Simulation summary

compound  functional  remark  max. C-N bond length (adsorbate) [Å]  C–H bond length in the adsorbate [Å]
Ta(CH3NCH2)(N(CH3)2)4 adsorbed on N-terminated ε-TaN(10-11)  rev-vdW-DF2  some starts fell apart, so it may be short-lived  1.47  1.16